Computed values

At the MS-PBEl level, V4Mn3Ru (Pmmm) shows a ΔE_f of -0.32 eV atom⁻¹.

At the r2SCAN+rVV10 level, ZrMoSe4 (P2/m) shows a density of electronic states g(E) within roughly 0.2 eV on either side of the Fermi level of 0.631 states/eV per atom.

According to HSE, HfCuGe (P63/mmc) has a theoretical band gap of 0.00 eV.

At the GGA-PBEsol level, ordered MgTe0.5Se2.5 (C2/c) shows a volume per atom of 24.8 A^3/atom.